DFT results

[HSE06 (relaxed in HSE06)] H_i in a-In-Ga-Zn-O (In:Ga:Zn = 3:2:1), N = 174 atoms, sample 3, EF − E_CBM = 0, with respect to ½H₂ (remark: a learned potential made the glass; not checked against measurements; includes a lasting rearrangement of the glass): formation energy at the most stable site (charge -1, as a hydroxyl beside two trapped electrons) = 0.48 eV
[r²SCAN] interstitial H in amorphous In-Ti oxide (In:Ti = 5:1), 155-atom sample no. 6, Fermi level at the conduction band minimum, against ½H2 (remark: a learned potential made the glass; not checked against measurements; includes a lasting rearrangement of the glass): formation energy at the most stable site (charge -1, as a hydroxyl beside two trapped electrons) = 0.05 eV
[HISS] H_i in a-In-Ga-Sn-O (In:Ga:Sn = 4:1:1), N = 155 atoms, sample 2, EF − E_CBM = 0, with respect to ½H₂ (remark: a learned potential made the glass; not checked against measurements): formation energy at the most stable site (charge +1) = -1.23 eV, formation energy at the most stable site (charge -1, counting only the hydride at -1) = 0.29 eV
[HISS] H_i in a-In-Sn-Zn-O (In:Sn:Zn = 3:1:2), N = 145 atoms, sample 5, EF − E_CBM = 0, with respect to ½H₂ (remark: a learned potential made the glass; not checked against measurements): formation energy at the most stable site (charge +1) = -1.18 eV, formation energy at the most stable site (charge -1, counting only the hydride at -1) = 0.85 eV, formation energy at the most stable site (charge -1, as a hydroxyl beside two trapped electrons) = 0.22 eV
[r²SCAN] H_i in a-In-Al-Zn-O (In:Al:Zn = 3:1:2), N = 154 atoms, sample 4, EF − E_CBM = 0, with respect to ½H₂ (remark: a learned potential made the glass; not checked against measurements): formation energy at the most stable site (charge +1) = -1.39 eV, formation energy at the most stable site (charge -1, counting only the hydride at -1) = 0.85 eV
[r²SCAN] H_i in a-In-W-Zn-O (In:W:Zn = 3:1:2), N = 155 atoms, sample 2, EF − E_CBM = 0, with respect to ½H₂ (remark: a learned potential made the glass; not checked against measurements; includes a lasting rearrangement of the glass): formation energy at the most stable site (charge -1, as a hydroxyl beside two trapped electrons) = -0.66 eV
[HISS] interstitial hydrogen in amorphous InGaZnO₄ quenched at 270 K/ps, N = 168 atoms, sample 1, EF − E_CBM = 0, with respect to ½H₂ (remark: a learned potential made the glass; not checked against measurements): formation energy at the most stable site (charge -1, counting only the hydride at -1) = 0.18 eV
[HISS] H_i in a-In-Ga-Zn-O (In:Ga:Zn = 5:1:6), N = 162 atoms, sample 7, EF − E_CBM = 0, with respect to ½H₂ (remark: a learned potential made the glass; not checked against measurements): formation energy at the most stable site (charge +1) = -1.17 eV